## substitutional W on the In site near the amorphous Al2O3/bixbyite In2O3(001) interface, 0.9 Å into the bixbyite In2O3 from interface 1
r2SCAN meta-GGA results
remark: one site in one model; one charge is only metastable; the same calculation in HSE06 missed its lab check
charge-transition level (+3/+2) above the valence band edge of bixbyite In2O3: 1.87 eV

## aqueous equilibrium [Ti(H2O)7]⁴⁺ + F⁻ ⇌ [TiF(H2O)5]³⁺ + 2 H2O
DLPNO-CCSD(T)/CBS//B3LYP-D4 plus ωB97M-V/SMD solvation with no outer waters results
remark: the same calculation in ωB97M-V/SMD missed its lab check; the method's mean absolute error on like measurements is 9.5 log units
common logarithm of the equilibrium binding constant at 25 °C: 41.4

## amorphous InGaZnO4 (cooled at 270 K/ps), O atom (bonded to 2 In and 1 Zn at 1.87 to 2.15 Å), defect-free, quenched sample 5
r2SCAN meta-GGA results
remark: such values missed their lab check; a learned potential made the glass
¹⁷O C_Q: 2.67 MHz
asymmetry parameter of the nuclear quadrupole interaction: 0.07

## 4H-SiC(0001), with one OH on each top Si atom, reaction O-H* + MoO2Cl2 → O-MoO2Cl* + HCl, 0.98 nm² cell
HSE06-D3(BJ)//r2SCAN+rVV10 results
remark: not checked against measurements; on the hexagonally stacked one of this polytype's two terraces
ΔE, separated reactants → adsorbed products: -0.78 eV
energy of the separated products relative to the separated reactants: -0.44 eV
energy of desorption of the volatile product: 0.34 eV

## gaseous HfCp2(OMe)2, name: bis(cyclopentadienyl)dimethoxohafnium
ωB97M-V without VV10//ωB97X-D3(BJ) results
remark: not checked against measurements
isotropic static electronic polarizability: 25.6 Å3

## Lu7Te (space group No. 63), r2SCAN structure, axes a < b < c
GGA-PBEsol results
remark: a lower, magnetic state may exist
ballistic conductance per unit area across the (001) plane: 0.176 ×10¹⁵ S/m²
ballistic conductance per unit area across the (100) plane: 0.424 ×10¹⁵ S/m²
ballistic conductance per unit area across the (010) plane: 0.171 ×10¹⁵ S/m²
ballistic conductance per unit area across the (110) plane: 0.410 ×10¹⁵ S/m²
ballistic conductance per unit area across the (101) plane: 0.417 ×10¹⁵ S/m²
ballistic conductance per unit area across the (011) plane: 0.174 ×10¹⁵ S/m²

## CuHf5Pb3 (space group No. 193), r2SCAN structure
r2SCAN+SOC + Boltzmann transport with a constant relaxation time results
remark: the same calculation in r2SCAN missed its lab check on Hall coefficients for a constant mean free path; a component's sign depends on the scattering that is assumed; may not be converged; so anisotropic that a polycrystal's value can lie far from the mean
ordinary Hall coefficient R_0 at 295 K in a weak field parallel to a (negative for electron-like carriers): -0.622 ×10⁻¹⁰ m³/C
ordinary Hall coefficient R_0 in the low-field limit (T = 295 K, H ∥ c, negative for electrons): -5.91 ×10⁻¹⁰ m³/C
ordinary ⟨R_H⟩ (295 K, B → 0, orientation average): -2.38 ×10⁻¹⁰ m³/C

## aqueous cleavage of the Si-O bond of Si(OSi(OH)3)2F-OSi(OH)3 (a cluster model of SiO2) by F⁻, 3 further explicit waters, etchant at 1 mol/L, associative path
LC-ωPBE-D3(BJ)/SMD//B3LYP-D4 results
remark: this method missed its lab check; in ωB97M-V/SMD it lies below a neighboring minimum, so is no barrier from that side
free energy of the Si–F bond-forming transition state TS1 relative to the isolated reactants at 25 °C: 25.3 kJ/mol

## gas-phase ion-pair formation e⁻ + Si(NEt2)(OMe)3 → Si(NEt2)(OMe)2⁺ + OCH3⁻ + e⁻
PBE0-D3(BJ)//ωB97X-D3(BJ) results
remark: not checked against measurements
thermodynamic threshold energy at 0 K: 9.16 eV

## isolated neutral Se–Sr atom pair, lowest electronic state found, relative to the separate atoms
scalar-relativistic MP2 results
remark: not checked against measurements
interatomic potential energy U(r) at r = 0.8 Å: 392.6 eV
interatomic potential energy U(r) at r = 0.9 Å: 254.3 eV
interatomic potential energy U(r) at r = 1 Å: 169.7 eV
interatomic potential energy U(r) at r = 1.1 Å: 114.4 eV
interatomic potential energy U(r) at r = 1.2 Å: 77.20 eV
interatomic potential energy U(r) at r = 1.3 Å: 51.97 eV

## alpha-quartz O2Si, substitutional N impurity at the O site (N_O), charge 0, spin 1/2, about C1 symmetry, nucleus: O with 2 Si at 1.61 Å, 2.69 Å from the atom with the most spin, the lower in isotropic coupling's size of 2 such
PBEsol on HSE06 geometries results
isotropic ¹⁷O hyperfine constant A_iso: -2.59 MHz
¹⁷O anisotropic HFCC A_aniso (A∥ = A_iso + 2A_aniso): -1.50 MHz
C_Q(¹⁷O): -5.02 MHz
∫(ρ↑ − ρ↓) dV over the atom's Voronoi cell: 0.008 electrons

## clean (100)-oriented TiN surface, inhibitor layer of butylamine (bound by BuNH2 → C4H10N* + ½ H2), 1.78 nm² cell
RPBE//r2SCAN+rVV10 results
remark: r2SCAN+rVV10 missed its lab check on layers' densities and losses
mean reaction energy of the molecules added between 3.9 and 4.5 per nm²: 0.37 eV

## the reaction TaCl5* + AlI2* → TaCl4* + AlClI2* on Al-terminated Al3Ta(110)
r2SCAN+rVV10//rev-vdW-DF2 results
remark: this method puts whole depositions too far uphill; the program warned about an electronic state
reaction energy at infinite separation of the adsorbed species: -1.33 eV

## bare W(110), inhibitor layer of ethanethiol (bound by EtSH → C2H5S* + ½ H2), 1.48 nm² cell, 0.7 molecules per nm²
r2SCAN+rVV10 results
average sulfur–tungsten distance for the bonds that attach the adsorbate to the surface: 2.43 Å
mean fragment charge (Bader) for the largest adsorbed piece of a molecule: -0.58 e
change in the cell's dipole moment from the uninhibited surface (positive if its positive end points outward): 0.53 e Å

## surface step BH2OC(CF3)(CHC(CF3)(O))* → BHOC(CF3)(CHC(CF3)(O))* + H* on the Ru(0001) surface
harmonic transition-state theory on rev-vdW-DF2 results
remark: this method missed its lab check on barriers; DFT didn't follow the whole path
log10 k_fwd (s⁻¹) at 200 °C: 11.8
log10 k_fwd (s⁻¹) at 300 °C: 11.9
log10 k_fwd (s⁻¹) at 400 °C: 12.0
log10 of the backward rate constant in site⁻¹ s⁻¹ at 300 °C and unit coverages: 8.7
log10 of the reactive sticking coefficient at 300 °C: 0.0

## gaseous CCl2⁺, doublet, cation of: dichloromethylene
ωB97X-D3(BJ) results
Hirshfeld charge of the carbon atom: 0.20 e
q_Hirshfeld per Cl atom: 0.40 e
C Hirshfeld spin population: 0.63
Hirshfeld spin density on each chlorine atom: 0.19

## Ta at the coincidence interface of Mo(110) with N-terminated wurtzite AlN(000-1), most stable site, one solute atom per 0.84 nm², matched at 6:5 surface cells, rotated by 19.5°, AlN strained by 1.4% and -0.6%
r2SCAN meta-GGA results
remark: an idealized interface, with no sites tried inside the AlN
closest Ta-N separation at the solute atom: 2.30 Å
closest Ta-Mo separation at the solute atom: 2.72 Å
closest Ta-Al separation at the solute atom: 2.77 Å
Bader charge of the Ta solute: 0.92 e
magnetic moment of the Ta solute (Hirshfeld): 0.00 Bohr magnetons
volume of the Voronoi polyhedron around the Ta solute: 14.9 Å3

## am-Al3O3N
r2SCAN+rVV10 results
remark: a learned potential made the glass
mass-to-volume ratio: 3.19 g cm⁻³

## wurtzite Al0.67Sc0.33N with Zn on 2.08% of the cation sites and Hf on 2.08% of the cation sites, stress-free, one quasi-random Al30Sc16HfZnN48 cell
DFT-LDA results
remark: the same calculation in r2SCAN+rVV10 missed its lab check
kt²: 28.0 %

## Cl substituting for Co at the coincidence interface of Si-terminated CoSi2(111) with β-Si3N4(0001), substituting on the most open Co site, one solute atom per 0.49 nm², matched at 4:1 surface cells, rotated by 0°, Si3N4 strained by -1.2% and -1.2%
r2SCAN meta-GGA results
remark: not checked against measurements; an idealized interface, with no sites tried inside the Si3N4; the solute relaxes over 1 Å off that site
segregation energy E_seg (zero: solute substituting in bulk CoSi2, negative: bound): -1.38 eV

## isolated neutral Li–Ag atom pair, lowest electronic state found, spin-unrestricted
scalar-relativistic r2SCAN results
number of spin-up minus spin-down electrons with the atoms 0.1 Å apart: 2
number of spin-up minus spin-down electrons with the atoms 0.125 Å apart: 2
number of spin-up minus spin-down electrons with the atoms 0.15 Å apart: 2
number of spin-up minus spin-down electrons with the atoms 0.2 Å apart: 2
number of spin-up minus spin-down electrons with the atoms 0.25 Å apart: 0.00
number of spin-up minus spin-down electrons with the atoms 0.3 Å apart: 0.00

## amorphous In-Ga oxide (In:Ga = 2:1), O atom (bonded to 3 In; 3.91 Å from the defect) at interstitial H (charge -1; as H on metal; nearest metals In at 1.8 Å, In at 2.2 Å, In at 2.5 Å, In at 3.0 Å and In at 3.2 Å)
r2SCAN meta-GGA results
remark: such values missed their lab check; a learned potential made the glass; usually not the lowest form at this charge; includes a lasting rearrangement of the glass
¹⁷O C_Q: 4.21 MHz
asymmetry parameter of the nuclear quadrupole interaction: 0.82

## clean p(2×2)-reconstructed Si(100) surface with asymmetric dimers compared with amorphous Al2O3 bearing 7.2 OH groups per nm², initial uptake of Si2H6 with no inhibitor, precursor at 10 Pa
transition-state theory on HSE06-D3(BJ)//r2SCAN+rVV10 (no better than guessing on published processes) results
remark: r2SCAN+rVV10 missed its lab check on sticking probabilities; first steps on ideal surfaces, not a film's selectivity; one patch of a glass that a learned potential made; the limits are for a further step that takes 1 s or no time; the slab has a lower form; this approach missed its lab check on selectivity
lower limit of the log10 uptake rate ratio (bare Si/Al2O3) at 500 °C: 3.6
lower limit of the log10 uptake rate ratio (bare Si/Al2O3) at 600 °C: 2.6
log₁₀ of the bare Si to Al2O3 uptake-rate ratio at 500 °C (upper limit): 5.0
log₁₀ of the bare Si to Al2O3 uptake-rate ratio at 600 °C (upper limit): 4.5

## the reaction SiH4* + F* → SiH3* + HF* on Si-terminated NbSi2(10-12)
rev-vdW-DF2 results
remark: not checked against measurements
reaction energy at infinite separation of the adsorbed species: 0.99 eV